DFT results

Within HSE06, the (110) surface of Zr6N5 in C2/m (13.9 Å film) is found to have a N(E) within ~0.2 eV of EF of 0.352 states/eV per atom.
Within r2SCAN+rVV10, the (010) facet of Ca3Al2Si2 in Immm (8.9 Å thick film) (remark: doubtful) is found to have a N(E) within ~0.2 eV of EF of 0.497 states/eV per atom.
The (10-11) surface of Ru2Pt3 in R-3m (9.4 Å film) was studied in r2SCAN+SOC, where its N(E) within ~0.2 eV of EF equals 1.220 states/eV per atom.
The (10-10) facet of D019 Fe3Ge in P6_3/mmc (8.8 Å thick film) was studied in r2SCAN, where its N(E) within ~0.2 eV of EF equals 0.566 states/eV per atom, its spin polarization near the Fermi level equals -40.40 % and its largest local magnetic moment (spin contribution) equals 2.741 μB.
Within r2SCAN+SOC, Y2PdGa2 in C2/m is found to have a N(E) within ~0.2 eV of EF of 0.597 states/eV per atom.
The (110) facet of CuGaGe in F-43m (10.2 Å thick film) was studied in HISS+SOC, where its N(E) within ~0.2 eV of EF equals 0.324 states/eV per atom.
The (100) surface of HfZrSn in P4/nmm (4.1 Å film) was studied in r2SCAN, where its N(E) within ~0.2 eV of EF equals 1.226 states/eV per atom.
Within PBEsol, the (110) facet of Ta3NbMo2 in P4/mmm (6.8 Å thick film) (remark: doubtful) is found to have a N(E) within ~0.2 eV of EF of 1.012 states/eV per atom.
Within PBEsol, the (11-20) facet of SrMgCu2Ga2 in P-3m1 (6.4 Å thick film) is found to have a N(E) within ~0.2 eV of EF of 0.547 states/eV per atom.
Within SCAN+rVV10, the (001) facet of MgLa2 in Cmcm (14.3 Å thick film) (remark: doubtful: the cells may differ in a second way, such as a distortion that only some of them made, so their differences needn't come from the stated change) is found to have a N(E) within ~0.2 eV of EF of 1.137 states/eV per atom.
Within SG4, the (10-10) facet of Mg4Au3In in R-3m (6.8 Å thick film) (remark: doubtful: the cells may differ in a second way, such as a distortion that only some of them made, so their differences needn't come from the stated change) is found to have a N(E) within ~0.2 eV of EF of 0.372 states/eV per atom.
Within r2SCAN, the (001) facet of Pt3AgCu8 in C2/m (12.8 Å thick film) (remark: doubtful) is found to have a N(E) within ~0.2 eV of EF of 0.340 states/eV per atom.
Within PBEsol, ScZrIrAg in F-43m is found to have a N(E) within ~0.2 eV of EF of 0.800 states/eV per atom, an average Fermi velocity of 3.467 10⁵ m/s, a G_VRH of 35.59 GPa, a Young's modulus (Voigt–Reuss–Hill average) of 98.93 GPa, an elastic constant C11 of 178.6 GPa and an elastic constant C12 of 135.5 GPa.
HfZr2NbN4 in R3m was studied in r2SCAN+SOC, where its N(E) within ~0.2 eV of EF equals 0.354 states/eV per atom.
The (11-20) facet of NiCu3Al6 in P3m1 (4.1 Å thick film) was studied in PBEsol, where its N(E) within ~0.2 eV of EF equals 0.381 states/eV per atom.
Within vdW-DF2, a freestanding sheet of Nb2WMo2S10 in Cm (1 layer thick) is found to have a N(E) within ~0.2 eV of EF of 0.372 states/eV per atom.
Within r2SCAN, the (100) surface of CeNi2Si2 in I4/mmm (4.0 Å film) (remark: doubtful: the cells may be in different spin or electronic states, so their differences needn't come from the stated change) is found to have a N(E) within ~0.2 eV of EF of 1.589 states/eV per atom.
Within MS0, RbInPo in Cmcm is found to have a N(E) within ~0.2 eV of EF of 0.091 states/eV per atom.
Within MS0, Cs2TaBr6 in P-3m1 is found to have a N(E) within ~0.2 eV of EF of 1.199 states/eV per atom.
The (010) surface of Ag3SeF2 in Immm (5.2 Å film) was studied in LDA, where its N(E) within ~0.2 eV of EF equals 0.289 states/eV per atom.
Within PBEsol, the (101) facet of BaSr2Fe2O6 in I4/mmm (7.6 Å thick film) (remark: not the ground state) is found to have a N(E) within ~0.2 eV of EF of 0.323 states/eV per atom, a spin polarization near the Fermi level of -71.59 % and a largest local magnetic moment (spin contribution) of 3.449 μB.
The (11-20) facet of HfAgZn in P-6m2 (11.3 Å thick film) was studied in HSE06, where its N(E) within ~0.2 eV of EF equals 0.652 states/eV per atom.
Within HSE06, a (100) film of HfMo2Ga2 (about 10 Å thick (on the ordered crystal's own axes), with Al for the outermost Ga) is found to have a N(E) within ~0.2 eV of EF of 0.488 states/eV per atom.
NiTeS in P3m1 was studied in r2SCAN, where its N(E) within ~0.2 eV of EF equals 0.412 states/eV per atom and its average Fermi velocity equals 5.135 10⁵ m/s.
Within LDA, the (11-20) facet of Ag4Cu3Al in R3m (7.0 Å thick film) is found to have a N(E) within ~0.2 eV of EF of 0.281 states/eV per atom.
Within r2SCAN, the (001) facet of NiPS in P2_1/c (10.9 Å thick film) is found to have a N(E) within ~0.2 eV of EF of 0.481 states/eV per atom.
A freestanding sheet of WMo3ReS10 in Cm (2-layer stack) was studied in HSE06+D3(BJ), where its N(E) within ~0.2 eV of EF equals 0.098 states/eV per atom.
Within r2SCAN+D3(BJ), the (100) facet of BaCu2P2 in P4/nmm (4.2 Å thick film) is found to have a N(E) within ~0.2 eV of EF of 0.386 states/eV per atom.
W4Mo in I4/m was studied in HSE06, where its N(E) within ~0.2 eV of EF equals 0.338 states/eV per atom.
The (100) surface of YRh2GaSi in P4/nmm (6.1 Å film) was studied in AM05, where its N(E) within ~0.2 eV of EF equals 0.467 states/eV per atom.
Within OFR2, the (010) surface of SrPtZn in Pnma (8.9 Å film) (remark: doubtful) is found to have a N(E) within ~0.2 eV of EF of 0.389 states/eV per atom.
The (001) facet of CrAl8 in I4/mmm (5.9 Å thick film) was studied in r2SCAN+rVV10, where its N(E) within ~0.2 eV of EF equals 0.532 states/eV per atom, its spin polarization near the Fermi level equals -3.49 % and its largest local magnetic moment (spin contribution) equals 3.772 μB.